DFT results

Task: estimate the LAK result for Au$_2$Cl$_3$ (#167) (remark: doubtful: it includes the strain energy of another functional's geometry).
Answer: formation energy per atom -0.18 eV/atom

Q: What does WC give for WTiV$_2$Si$_4$ (#25) (remark: doubtful: it includes the strain energy of another functional's geometry)?
A: The formation energy per atom is -0.38 eV/atom.

Task: estimate the rVV10 result for TiSiC$_2$ (#186) (remark: doubtful: it includes the strain energy of another functional's geometry).
Answer: formation energy per atom -0.13 eV/atom

Q: What does DFT-PBEsol give for SrAl$_2$HfO$_6$ (#44)?
A: The formation energy per atom is -3.14 eV/atom.

Task: estimate the DFT-PBEsol result for TiMoC$_2$ (#123).
Answer: formation energy per atom -0.51 eV/atom

Task: estimate the PET-OMAD-S (machine-learned potential) result for MgHfH3 (Cmcm).
Answer: formation energy per atom -0.24 eV/atom

Q: What does PET-OMAD-S (machine-learned potential) give for Ca$_4$Li$_2$PbBi (#166)?
A: The formation energy per atom is -0.49 eV/atom.

Task: estimate the DFT-PBEsol result for KLaHfTiO$_6$ (#216).
Answer: formation energy per atom -3.21 eV/atom

Task: estimate the PET-OMAD-S (machine-learned potential) result for ordered Sn$_{0.375}$Ge$_{0.625}$ (#6).
Answer: formation energy per atom 0.08 eV/atom

Q: What does SevenNet-0 (machine-learned potential) give for Co$_3$NiC$_2$ (#6)?
A: The formation energy per atom is 0.05 eV/atom.

Task: estimate the WC result for ordered Sn$_{0.5}$Ge$_{0.5}$O$_2$ (#65).
Answer: formation energy per atom -1.54 eV/atom

Task: estimate the DFT-r2SCAN result for ordered CdSe$_{0.5}$Te$_{0.5}$ (#160).
Answer: formation energy per atom -0.64 eV/atom

Task: estimate the DFT (LDA) result for MgCd$_2$CuO$_4$ (#156) (remark: doubtful: it includes the strain energy of another functional's geometry).
Answer: formation energy per atom -1.43 eV/atom

Task: estimate the DFT-PBE result for LuAgPF (#160).
Answer: formation energy per atom -1.55 eV/atom

Q: What does WC give for ordered AlP$_{0.5}$As$_{0.5}$ (#160)?
A: The formation energy per atom is -0.53 eV/atom.

Q: What does DFT-r2SCAN give for CoAl$_2$ (#164) (spins ferromagnetic) (remark: doubtful)?
A: The formation energy per atom is -0.17 eV/atom.

Task: estimate the DFT (LDA) result for ordered Cd$_{0.4}$Zn$_{0.6}$Se$_{0.2}$Te$_{0.8}$ (#160) (remark: doubtful: it includes the strain energy of another functional's geometry).
Answer: formation energy per atom -0.42 eV/atom

Task: estimate the DFT-PBE result for Nb$_3$TiS$_8$ (#12).
Answer: formation energy per atom -0.96 eV/atom

Task: estimate the SevenNet-l3i5 (machine-learned potential) result for ordered MgSn$_{0.5}$Ge$_{0.5}$O$_3$ (#146).
Answer: formation energy per atom -2.09 eV/atom

Task: estimate the DFT-PBEsol result for MoTaNbC$_3$ (#156).
Answer: formation energy per atom -0.41 eV/atom

Task: estimate the PBE+U result for ZnInMnO$_4$ (#74).
Answer: formation energy per atom -1.90 eV/atom

Task: estimate the DFT (LDA) result for phenacite-type Ge$_3$N$_4$ (remark: doubtful: it includes the strain energy of another functional's geometry).
Answer: formation energy per atom -0.46 eV/atom
Experimentally, Ge3N4 (phase not stated) has a formation enthalpy of -61.9 kJ/mol (298 K).

Q: What does DFT-PBE give for Ca$_3$BeF$_8$ (#65)?
A: The formation energy per atom is -3.44 eV/atom.

Q: What does DFT-PBEsol give for CoRuV2Ge2 (Pmn2_1)?
A: The formation energy per atom is -0.28 eV/atom.